{"compound": "CaZrTi2O7", "space_group": "C2, No. 5", "method": "MACE-MPA-0+D3(BJ) (machine-learned potential)", "G_Hill [GPa]": 38.79, "Young's modulus E in the Hill approximation [GPa]": 105.0, "ν_VRH": 0.353, "polycrystalline longitudinal sound velocity [km s⁻¹]": 6.909, "speed of sound (shear waves, polycrystal) [km s⁻¹]": 3.292, "ΘD (elastic) [K]": 454.2}